Simulation summary

At the PBEsol level, a substitutional N impurity at the O site in ZnO (charge state +1, 2 unpaired electrons) (remark: from a small supercell, whose images affect the defect strongly; sensitive to a small gap between the defect's levels) shows a minimum principal value of the onsite force-constant tensor Φ_ii of the nitrogen atom of 11.2 eV/Å², a middle eigenvalue of the on-site force-constant matrix of N of 13.3 eV/Å² and a largest eigenvalue of the on-site force-constant matrix of N of 14.0 eV/Å².

According to PBEsol, N at an interstitial site in bixbyite In2O3 (charge state +3) (remark: rough, as an atom is too loosely held to be harmonic) has a minimum principal value of the onsite force-constant tensor Φ_ii of the nitrogen atom of 8.8 eV/Å², a middle eigenvalue of the on-site force-constant matrix of N of 46.3 eV/Å² and a largest eigenvalue of the on-site force-constant matrix of N of 47.8 eV/Å².